DFT results

PBEsol run on tetragonal RuCo2NiSi8 [P4/mmm] finished: G_H = 42.35 GPa, Young's modulus (Voigt–Reuss–Hill average) = 118.1 GPa, elastic tensor component C11 = 234.4 GPa, elastic tensor component C12 = 158.6 GPa, elastic tensor component C13 = 171.0 GPa, elastic tensor component C33 = 203.5 GPa
SevenNet-0 (machine-learned potential) run on monoclinic CuAg2C3N3SeS2 [Cm] finished: G_H = 3.79 GPa, Young's modulus (Voigt–Reuss–Hill average) = 10.76 GPa, maximum zone-centre vibrational frequency of the computational cell = 2207 1/cm, ΔE_mix vs. Cm CuAg2C3N3S3 and Cm CuAg2C3N3Se3 = -2.350 meV/atom, Poisson's ratio (Voigt–Reuss–Hill average) = 0.418, longitudinal wave velocity of the polycrystalline aggregate = 2.941 km s⁻¹
PET-OMat-S (machine-learned potential) run on orthorhombic ordered Ta1.5Nb0.5W3Co [Immm] finished: G_H = 80.09 GPa, Young's modulus (Voigt–Reuss–Hill average) = 215.0 GPa, Poisson's ratio (Voigt–Reuss–Hill average) = 0.342, longitudinal wave velocity of the polycrystalline aggregate = 4.561 km s⁻¹, transverse acoustic velocity v_T in polycrystalline form = 2.233 km s⁻¹, elastic-constant Debye temperature T_D = 296.4 K
MACE-MPA-0 (machine-learned potential) run on hexagonal CsLiTe [P-6m2] finished: G_H = 12.38 GPa, Young's modulus (Voigt–Reuss–Hill average) = 29.86 GPa, elastic tensor component C11 = 41.16 GPa, elastic tensor component C12 = 11.76 GPa, elastic tensor component C13 = 6.60 GPa, elastic tensor component C33 = 25.50 GPa